Calculated properties

r²SCAN gives Al1 Ga4 Mg1 [C2/m, no. 12] a calculated energy gap of 0.00 eV. r²SCAN gives Ag1 As1 S4 Sn1 [Imma, no. 74] a calculated energy gap of 0.58 eV. HSE06 gives RbNaNi2Cl8 [R-3] a calculated energy gap of 2.58 eV. HSE06 gives O7 P2 U1 [P1, no. 1] a calculated energy gap of 3.45 eV. HSE06 gives Ge2 Pd7 Sn1 [I4/mmm, no. 139] a calculated energy gap of 0.00 eV. HSE06 gives Au1 Br8 Fe2 Tl1 [P-1, no. 2] a calculated energy gap of 2.51 eV. HSE06 gives La1 Li3 Se6 Y2 [C2/m, no. 12] a calculated energy gap of 2.43 eV. HSE06 gives Fe2AuBr8 [C2/m] a calculated energy gap of 1.10 eV.